Computed values

crystal, case, functional, remark, result
glassy InGaZnO4, "Ga atom (bonded to 4 O; 3.71 Å from the defect) at an O vacancy holding one H (charge +1; as H on metal; the missing O was bonded to 2 In and 1 Ga; nearest metals Ga at 1.8 Å, In at 2.2 Å, In at 3.0 Å, Ga at 3.7 Å and Ga at 3.7 Å)", r2SCAN, such values missed their lab check; a learned potential made the glass, nuclear quadrupole coupling constant C_Q of ⁷¹Ga -9.5 MHz; quadrupolar asymmetry 0.81
amorphous In-Ga-O with In:Ga = 1:2, "Ga atom (bonded to 5 O; 2.45 Å from the defect) at interstitial H (charge +1; as a hydroxyl; nearest metals Ga at 2.4 Å, Ga at 2.4 Å, Ga at 2.7 Å, Ga at 2.8 Å and Ga at 3.0 Å)", LAK on r²SCAN geometries, "such values missed their lab check; a learned potential made the glass; includes a lasting rearrangement of the glass; the sign means little, as η is near 1", nuclear quadrupole coupling constant C_Q of ⁷¹Ga 10.9 MHz
amorphous oxide with a metal composition of In:Ga:Zn = 1:3:2, "Ga atom (bonded to 4 O at 1.79 to 1.84 Å), defect-free quenched configuration #5", r²SCAN with semicore states, such values missed their lab check; a learned potential made the glass, nuclear quadrupole coupling constant C_Q of ⁷¹Ga 12.2 MHz
amorphous Ga2O3, "Ga atom (with a share of the trapped electrons; neighbours O at 1.84, 1.90 and 1.96 Å; nearest metal Ga at 2.46 Å; 4.71 Å from the defect) at an O vacancy holding one H (charge -1; as H on metal; the missing O was bonded to 3 Ga; nearest metals Ga at 1.7 Å, Ga at 1.8 Å, Ga at 2.5 Å, Ga at 3.0 Å and Ga at 3.7 Å)", HSE06 on r²SCAN geometries, "such values missed their lab check; a learned potential made the glass; metals trap two of the electrons, and in HSE06 such forms are almost never as stable as charge +1", nuclear quadrupole coupling constant C_Q of ⁷¹Ga 28.9 MHz; quadrupolar asymmetry 0.63
amorphous In-Ga-O with In:Ga = 1:1, "Ga atom (bonded to 4 O; 3.46 Å from the defect) at interstitial H (charge -1; as H on metal; nearest metals Ga at 1.8 Å, In at 2.0 Å, In at 2.7 Å, In at 3.1 Å and In at 3.4 Å)", r2SCAN, such values missed their lab check; a learned potential made the glass; usually not the lowest form at this charge; includes a lasting rearrangement of the glass, nuclear quadrupole coupling constant C_Q of ⁷¹Ga 16.0 MHz; quadrupolar asymmetry 0.59